{"formula": "LuNbN2F2", "sg": "P-4m2", "xc": "PET-MAD-S 1.6 (machine-learned potential)", "formation energy per atom [eV per atom]": -2.4}